| Compound | System | Functional | Remark | Result |
|---|---|---|---|---|
| an N dangling bond (backed by three Ga) with Se in place of the N near the interface of SiO2 on the polar faces of GaN | 1.1 Å into the GaN from interface 2, the N face, (000-1), of GaN against SiO2 | TASK | one site in one model; one charge is only metastable; the same calculation in HSE06 missed its lab check | transition level above valence band of GaN (+1/0) -0.13 eV |
| Si on Ga's site with added H near the interface of Al2O3 on GaN(0001) | 3.5 Å into the GaN from interface 1, the Ga face, (0001), of GaN against Al2O3 | DFT-r2SCAN | one site in one model; one charge is only metastable; the passivant doesn't stay bonded at the defect; its depth differs with its charge; the same calculation in HSE06 missed its lab check | transition level above valence band of GaN (+2/+1) 3.15 eV |